DFT results

ScZr9Al2 (P4/mmm) / r2SCAN meta-GGA / mean Bader basin volume V_Bader of Sc: 13.3 Å³ / mean Bader basin volume V_Bader of Zr: 22.1 Å³ / mean Bader basin volume V_Bader of Al: 24.9 Å³
MgPtSn₂ (P2₁/m) / r2SCAN meta-GGA / mean Bader basin volume V_Bader of Mg: 7.5 Å³ / mean Bader basin volume V_Bader of Pt: 29.2 Å³ / mean Bader basin volume V_Bader of Sn: 24.5 Å³
Sr₃ScNb₂O₉ (P-3m1) / r2SCAN meta-GGA / mean Bader basin volume V_Bader of Sr: 16.7 Å³ / mean Bader basin volume V_Bader of Sc: 8.0 Å³ / mean Bader basin volume V_Bader of Nb: 9.1 Å³ / mean Bader basin volume V_Bader of O: 13.6 Å³
Sr₂InSnO₆ (P2₁/c) / r2SCAN meta-GGA / mean Bader basin volume V_Bader of Sr: 16.4 Å³ / mean Bader basin volume V_Bader of In: 11.1 Å³ / mean Bader basin volume V_Bader of Sn: 9.6 Å³ / mean Bader basin volume V_Bader of O: 14.1 Å³
NdAu₂Si₂ (I4/mmm) / r2SCAN meta-GGA / mean Bader basin volume V_Bader of Nd: 19.5 Å³ / mean Bader basin volume V_Bader of Au: 21.8 Å³ / mean Bader basin volume V_Bader of Si: 16.0 Å³
VMo₂ (C2/m) / r2SCAN meta-GGA / mean Bader basin volume V_Bader of V: 10.9 Å³ / mean Bader basin volume V_Bader of Mo: 16.7 Å³
TaCuSi₂ (P4/nmm) / r2SCAN meta-GGA / mean Bader basin volume V_Bader of Ta: 14.1 Å³ / mean Bader basin volume V_Bader of Cu: 11.6 Å³ / mean Bader basin volume V_Bader of Si: 14.9 Å³
CaYNi₈C₂ (P6/mmm) / r2SCAN meta-GGA / mean Bader basin volume V_Bader of Ca: 11.3 Å³ / mean Bader basin volume V_Bader of Y: 14.8 Å³ / mean Bader basin volume V_Bader of Ni: 12.5 Å³ / mean Bader basin volume V_Bader of C: 8.4 Å³